Calculated properties

According to DFT-PBEsol, Ba2Cu2BiAs (P-6m2) has a DOS within ~0.4 eV of E_F of 0.246 states/eV per atom.
At the HSE12s level, WZn12 (Im-3) shows a DOS within ~0.4 eV of E_F of 0.233 states/eV per atom.
At the optPBE-vdW level, BaAgNiAl5 (C2/m) (uniaxial strain ε = -1.5% along [010]) shows a DOS within ~0.4 eV of E_F of 0.329 states/eV per atom.
According to DFT-PBEsol, Pd8CuAuIn6 (I4/mmm) (uniaxial strain ε = -0.5% along [100]) has a DOS within ~0.4 eV of E_F of 0.347 states/eV per atom, an E_strain of 0.099 meV/atom and a σ (uniaxial, tension positive) of -0.424 GPa.
According to MS-B86bl, RuCo2Ni2Si10 (R3m) has a DOS within ~0.4 eV of E_F of 0.268 states/eV per atom.
At the optB86b-vdW level, Mn3Se4 (Fd-3m) (at the lattice parameters of Ni3Se4) shows a DOS within ~0.4 eV of E_F of 0.918 states/eV per atom, a spin polarisation of the electronic states near the Fermi level of -58.82 % and a highest spin magnetic moment among all atomic sites of 3.063 Bohr magnetons.
According to DFT-HSE06, HfSi5CGe5 (P3m1) has a DOS within ~0.4 eV of E_F of 0.168 states/eV per atom.
At the DFT-r2SCAN level, Ti3Ru5Al4 (Pmm2) shows a DOS within ~0.4 eV of E_F of 0.448 states/eV per atom.
At the DFT-PBEsol level, NbAl2Co (I4/mmm) (FM state) shows a DOS within ~0.4 eV of E_F of 1.087 states/eV per atom, a spin polarisation of the electronic states near the Fermi level of -10.04 % and a highest spin magnetic moment among all atomic sites of 0.537 Bohr magnetons.
According to optB88-vdW, KBaMo6Se6 (P-6) (at the lattice parameters of KBaMo6Te6) has a DOS within ~0.4 eV of E_F of 0.369 states/eV per atom.
According to r²SCAN-L, Y12AlSn3 (P4/mmm) has a DOS within ~0.4 eV of E_F of 1.312 states/eV per atom.
At the r²SCAN+D3(BJ) level, Hf3TaS2Te5Se (Pm) shows a DOS within ~0.4 eV of E_F of 0.364 states/eV per atom.